DFT results

ordered Ba0.5Sr2.5SiO5 in Fmm2, biaxially strained by -2.4% in the (001) plane | HISS+SOC | computed lowest direct band-gap energy E_dir 6.117 eV